Computed values

Task: estimate the r²SCAN result for the 99Ru Mössbauer spectrum of MnRu$_{3}$Al$_{2}$ in Cmmm.
Answer: mean isomer shift against Ru metal -0.29 mm/s

Task: estimate the r²SCAN result for the 99Ru Mössbauer spectrum of Y$_{2}$NbRu$_{3}$ in Cmmm.
Answer: mean isomer shift against Ru metal -0.10 mm/s

Task: estimate the r²SCAN result for the 99Ru Mössbauer spectrum of MgNb$_{5}$Ru$_{6}$ in Immm.
Answer: mean isomer shift against Ru metal -0.03 mm/s

Q: What does r²SCAN give for the 99Ru Mössbauer spectrum of Ti$_{5}$VRu$_{6}$ in Immm?
A: The mean isomer shift against Ru metal is 0.04 mm/s.

Task: estimate the r²SCAN result for the 99Ru Mössbauer spectrum of La4Ru3 in C2/m.
Answer: mean isomer shift against Ru metal 0.06 mm/s

Task: estimate the r²SCAN result for the 99Ru Mössbauer spectrum of Sc$_{2}$Ru$_{4}$Ga$_{3}$ in C2/m.
Answer: mean isomer shift against Ru metal -0.39 mm/s

Task: estimate the r²SCAN result for the 99Ru Mössbauer spectrum of WRu$_{7}$ in P$\bar{6}$m2.
Answer: mean isomer shift against Ru metal 0.03 mm/s

Task: estimate the r²SCAN result for the 99Ru Mössbauer spectrum of VRu$_{2}$Ir in Ama2.
Answer: mean isomer shift against Ru metal 0.02 mm/s